In2HfN3 [P-3m1] / r²SCAN / density 9.890 g/cm³ / mean distance to the nearest neighbour 2.296 Å / lattice constant a 3.254 Å / lattice constant c 8.244 Å / mean distance from the In site to its 6 nearest neighbours 2.355 Å
tetragonal MoAl [No. 129] / HSE / density of states within about 0.2 eV of the Fermi level 0.357 states/eV per atom / mean Fermi velocity 5.927 10⁵ m/s
tetragonal TaVSi₂As₂ [No. 99] / GGA-PBEsol (remark: without LO-TO splitting) / top optical phonon 460 cm⁻¹
tetragonal ZrNbSe₄ [No. 119] / PET-OMAD-S (machine-learned potential) / lowest optical phonon at the zone centre (negative if imaginary) 53.12 cm⁻¹
orthorhombic Al₂BAs₂Sb [No. 44] / HISS+SOC / theoretical band gap 1.63 eV
trigonal La₂AgIn₃ [No. 156], external pressure of 1.5 GPa / AM05 / volume 26.2 Å³ per atom
tetragonal V₃Cr [No. 123] / r²SCAN / volume 12.7 Å³ per atom
orthorhombic Ta₂WNb₃ [No. 38] / GGA-PBEsol / density of states within about 0.2 eV of the Fermi level 1.160 states/eV per atom / shear modulus (Hill average) 53.53 GPa / Young's modulus (Hill average) 148.0 GPa / Drude plasma energy (mean over directions) 7.577 eV / resistivity times mean free path, ρλ (mean over directions) 5.279 10⁻¹⁶ Ω m² / Poisson's ratio (Hill average) 0.383
trigonal PdAuIn₂ [No. 164] / r²SCAN / volume 21.2 Å³ per atom
tetragonal HgBe₄S₅ [No. 119], under uniaxial strain of -3% in the [110] direction / r²SCAN / theoretical band gap 2.36 eV
monoclinic Fr₂Ga₂P₂O [No. 12] / r²SCANh / theoretical smallest direct gap 1.978 eV
CdI2-type SiS2 [P-3m1], +1% uniaxial strain along [11-20] / BEEF-vdW / lowest optical phonon at the zone centre (negative if imaginary) 223.4 cm⁻¹
hexagonal BaHSCl [No. 186] / DD-r²SCANH / theoretical smallest direct gap 6.371 eV
Hg3ZnS2Se2 [Cmm2] / GGA-PBEsol / lowest optical phonon at the zone centre (negative if imaginary) 19.51 cm⁻¹
Sc4GaN5 [Immm] / GGA-PBEsol / density 4.875 g/cm³ / mean distance to the nearest neighbour 2.196 Å / lattice constant a 3.134 Å / lattice constant b 4.465 Å / lattice constant c 15.56 Å / mean distance from the Ga site to its 6 nearest neighbours 2.190 Å
orthorhombic SrZnO₂ [No. 63] / RPA@r²SCAN / energy of formation -2.38 eV per atom
orthorhombic ZrCoZn [No. 63], under uniaxial strain of +0.8% in the [001] direction / HSE / theoretical band gap 0.00 eV
Zr3SSe5 [P3m1], on the lattice of Sn3SSe5 / HSE06+D3(BJ) / theoretical smallest direct gap 1.702 eV
AlN [P42/mnm], at 3 GPa / r²SCAN / theoretical band gap 4.63 eV [observed: AlN (hexagonal) at ambient pressure: band gap = 6.2 eV (300 K, direct)]
rhombohedral Cu₃In₄ [No. 166] / MACE-MPA-0 (machine-learned potential) / volume 19.6 Å³ per atom
tetragonal LiYS₂ [No. 123] / GGA-PBEsol / volume 19.6 Å³ per atom
Nb4ZnSnC2 [P-6m2] / SevenNet-0 (machine-learned potential) / volume 15.5 Å³ per atom
hexagonal HfPd₂Al [No. 194] / r²SCAN / volume 16.8 Å³ per atom
Ge3C [C2/m] / LDA (remark: without LO-TO splitting) / top optical phonon 666 cm⁻¹
orthorhombic Ga₂B₄N₃P₃ [No. 21] / GGA-PBEsol / volume 10.4 Å³ per atom
orthorhombic SiTe₂ [No. 72], -1.5% isotropic strain within the (001) plane / vdW-DF-cx / energy relative to the unstrained cell 1.852 meV/atom / mean in-plane stress, positive in tension -0.634 GPa
tetragonal BeZn₂PbTe₄ [No. 111] / GGA-PBEsol (remark: doubtful: the cell is unstable against strain in DFT) / elastic constant C11 58.52 GPa / elastic constant C12 38.30 GPa / elastic constant C13 35.67 GPa / elastic constant C33 46.74 GPa / elastic constant C44 3.77 GPa
InSnCu4 [F-43m] / SCAN (remark: doubtful: it includes the strain energy of another functional's geometry) / energy of formation 0.04 eV per atom
rhombohedral Sn₃Si₄Ge₇ [No. 160] / r²SCAN+SOC (remark: doubtful: it includes the strain energy of another functional's geometry) / energy of formation 0.08 eV per atom
Ga4SbPBi2 [I-4] / MACE-MPA-0 (machine-learned potential) (remark: without LO-TO splitting) / top optical phonon 318 cm⁻¹
Sn3Pb2Si3 [Amm2] / GGA-PBEsol / volume 30.1 Å³ per atom
cubic Sn₃Ge₅ [No. 215] / r²SCAN / lowest optical phonon at the zone centre (negative if imaginary) 58.44 cm⁻¹